formula  space group  system  method  share of the heat-carrying phonons' scattering that is by four-phonon collisions in r2SCAN at 300 K [%]  free path beyond which half of the heat is carried at 300 K by the Boltzmann equation in r2SCAN [nm]
tetragonal Cu₂FeInSe₄  P4̄m2, tetragonal  temperature: 300  r2SCAN meta-GGA  18  183.1